| formula | method | remark | result |
|---|---|---|---|
| a-Ti0.9B0.1O1.19N0.51 on top of GaN | r2SCAN with hybrid band edges | a learned potential made the glass; this method missed its lab check | valence-edge offset (barrier for holes) -0.091 eV |
| amorphous Al0.8Si0.2O0.97N0.42 on GaN | r2SCAN with hybrid band edges | a learned potential made the glass; this method missed its lab check | valence-edge offset (barrier for holes) 0.067 eV |
| a-Al0.8Zr0.2O1.37N0.15 on top of GaN | r2SCAN with hybrid band edges | a learned potential made the glass; this method missed its lab check | valence-edge offset (barrier for holes) 0.99 eV |
| Pnma TiSi(110) on P63/mmc K3Bi(10-11) | r2SCAN+rVV10 with HSE06 band edges | this method failed a lab check: a barrier's change between two metals on one substrate | Schottky barrier height for holes 0.49 eV |
| LiTl(110)/rhombohedral GeTe(11-20) contact | r2SCAN+rVV10 with HSE06 band edges | this method failed a lab check: a barrier's change between two metals on one substrate | Schottky barrier height for holes 0.18 eV |
| hexagonal NbN(10-10)/rhombohedral GeTe(11-20) contact | r2SCAN+rVV10 with HSE06 band edges | this method failed a lab check: a barrier's change between two metals on one substrate | Schottky barrier height for holes -0.28 eV |
| a-TiO1.71N0.19 on top of GaN | r2SCAN with hybrid band edges | a learned potential made the glass; this method missed its lab check | valence-edge offset (barrier for holes) 0.427 eV |
| LaPb3(110)/rhombohedral GeTe(11-20) contact | r2SCAN+rVV10 with HSE06 band edges | this method failed a lab check: a barrier's change between two metals on one substrate | Schottky barrier height for holes 0.19 eV |
| NbP(001)/BaAgSb(10-10) contact | r2SCAN+rVV10 with HSE06 band edges | this method failed a lab check: a barrier's change between two metals on one substrate | Schottky barrier height for holes -0.29 eV |
| film of PdSb2 on BAs(001) | r2SCAN with HSE06 band edges | this method failed its lab check | Schottky barrier height for holes 0.71 eV |
| a-Nb2Zr2O9 on top of GaN | r2SCAN with hybrid band edges | a learned potential made the glass; this method missed its lab check | valence-edge offset (barrier for holes) 1.087 eV |